crystal; space group; case; method; remark; result
rock-salt NbC(001); -; 11.2 Å film; DFT-PBE; -; DOS within ~0.2 eV of EF 0.370 states/eV per atom
epsilon-Au3In; -; -; BLYP; -; DOS within ~0.2 eV of EF 0.317 states/eV per atom
Pd; -; (001) film, about 14 Å thick, with Cu for the outermost Pd; DFT-PBEsol; -; "DOS within ~0.2 eV of EF 1.527 states/eV per atom; largest atomic spin magnetic moment 0.000 μ_B"
strontium copper arsenide SrCu4As2; R-3m, no. 166; (10-10) surface plane, 6.1 Å film; DFT (LDA); -; DOS within ~0.2 eV of EF 0.377 states/eV per atom
simple cubic Ge(001); -; 10.8 Å film; DFT (LDA); -; DOS within ~0.2 eV of EF 0.469 states/eV per atom
Ni3In2Bi2 intermetallic; C2/m, no. 12; (001) surface plane, 5.1 Å film; vdW-DF-C09; -; DOS within ~0.2 eV of EF 0.618 states/eV per atom
corundum V2O3; -; -; DFT-PBEsol; doubtful; "DOS within ~0.2 eV of EF 0.267 states/eV per atom; spin polarisation in the vicinity of the Fermi level 27.63 %"
CoNiCu2 intermetallic; Pmmm, no. 47; -; DFT-r2SCAN; -; "DOS within ~0.2 eV of EF 0.834 states/eV per atom; ⟨vF⟩ 3.192 10⁵ m/s; spin polarisation in the vicinity of the Fermi level -64.76 %; largest atomic spin magnetic moment 1.946 μ_B"
cobalt nickel silicide Co3NiSi4; P2_1, no. 4; (100) surface plane, 8.9 Å film; DFT-PBEsol; -; DOS within ~0.2 eV of EF 0.769 states/eV per atom
Ni(111); Fm-3m, no. 225; 16.3 Å film; WC; -; "DOS within ~0.2 eV of EF 1.767 states/eV per atom; spin polarisation in the vicinity of the Fermi level -79.83 %; largest atomic spin magnetic moment 0.708 μ_B"
ScAg; -; (110) film, about 10 Å thick, with Zn for the outermost Sc; RPBE; -; DOS within ~0.2 eV of EF 0.532 states/eV per atom
Nb3NiZn; I4mm; (110) surface, 9.3 Å film; DFT (LDA); -; DOS within ~0.2 eV of EF 0.877 states/eV per atom
lanthanum iridium arsenide LaIr2As2; P4/nmm, no. 129; (110) surface plane, 8.7 Å film; DFT-PBE; -; DOS within ~0.2 eV of EF 0.528 states/eV per atom
Co4Pd3; C2/m; -; optB86b-vdW; -; "DOS within ~0.2 eV of EF 0.952 states/eV per atom; spin polarisation in the vicinity of the Fermi level -70.06 %; largest atomic spin magnetic moment 1.788 μ_B"
cobalt nickel silicide CoNiSi4; P4/mmm, no. 123; (101) surface plane, 12.3 Å film; DFT-PBEsol; -; DOS within ~0.2 eV of EF 0.261 states/eV per atom
CrCoCu intermetallic; Imm2, no. 44; (110) surface plane, 10.1 Å film; DFT-PBE; doubtful; DOS within ~0.2 eV of EF 1.062 states/eV per atom
In2CN(11-20); R-3m, no. 166; 8.4 Å film; DFT-PBE; -; DOS within ~0.2 eV of EF 0.494 states/eV per atom
γ-TiAl(101); P4/mmm, no. 123; 4.6 Å film; DFT-PBEsol; -; DOS within ~0.2 eV of EF 1.591 states/eV per atom
gadolinium antimonide GdSb; -; (001) film, about 9 Å thick, with Y for the outermost Gd; DFT (LDA); doubtful; "DOS within ~0.2 eV of EF 0.202 states/eV per atom; spin polarisation in the vicinity of the Fermi level -22.44 %"
Ga(0001); R-3m, no. 166; 6.1 Å film; DFT-r2SCAN; -; DOS within ~0.2 eV of EF 0.413 states/eV per atom
TaAl; Cmmm; (010) surface, 6.3 Å film; DFT (LDA); -; DOS within ~0.2 eV of EF 0.661 states/eV per atom
RhBi intermetallic; -; (10-10) film, about 7 Å thick, with Mg for the outermost Bi; RPBE; doubtful; DOS within ~0.2 eV of EF 0.590 states/eV per atom
WGeSi(110); I4mm, no. 107; 4.6 Å film; DFT (LDA); -; DOS within ~0.2 eV of EF 0.897 states/eV per atom
NiCu4; C2/m; (100) surface, 7.1 Å film; PW91; -; DOS within ~0.2 eV of EF 0.514 states/eV per atom